{"compound": "Cl5GeY (001)", "space_group": "C2/m", "method": "r2SCAN+D4", "ionization potential [eV]": 6.54}
{"compound": "hydrogen in rhodium with 10 ppm added iridium under an applied +0.8 GPa at 140 °C", "method": "LDA", "remark": "positive pressure is hydrostatic tension", "migration barrier [eV]": 0.551, "trap's binding energy [eV]": -0.00785, "log10 of the apparent D in m²/s": -13.05, "log10 of the apparent Sieverts' constant in mol/(m³ Pa^½)": 0.299}
{"compound": "GaN: GaN with 1 O added, and 1 Ga and 1 N removed, in charge state −1, structure 405e11", "method": "PBEsol", "energy from the start [eV]": 3.04}
{"compound": "FGeN", "space_group": "R-3m", "method": "r2SCAN+rVV10", "volume [Å³ per atom]": 12.9}
{"compound": "zirconium tin oxide (ZrSn3O8)", "space_group": "P2", "method": "r2SCAN", "density [g/cm³]": 6.61, "cohesive energy [eV/atom]": 5.49}
{"compound": "AuBa2IO2", "space_group": "C2/m", "method": "HSE06", "computed band gap [eV]": 3.30}
{"compound": "threefold F in HfO2, 2.1 nm on 1.6 nm of SiO2 with a dipole of +0.25 V", "method": "HSE06 trap levels in a multiphonon trap-assisted tunnelling and Tsu-Esaki device model", "log10 of the gate leakage in A/cm²": -4.71}
{"compound": "0.65-micron Al3InP4 layer with 3E16/cm³ doping", "method": "PBEsol", "energy above the binaries [meV per atom]": 8.6}